Within RPBE//rev-vdW-DF2, the elementary step Al(CH3)2BrCl* + * → Al(CH3)2Cl* + Br* on Al3Ti(110) with Al termination is found to have an activation barrier from the adsorbed reactant of 0.60 eV.